## Sr5AgZn4 (P4/mmm)
PET-OMAD-S (machine-learned potential) results
cell volume per atom: 28.0 Å³ per atom

## IrCaSr2 (Pnma), neutral vacancy on the iridium sublattice, 32-atom supercell
HSE06 hybrid DFT results
DOS near EF (about ±0.4 eV): 0.512 states/eV per atom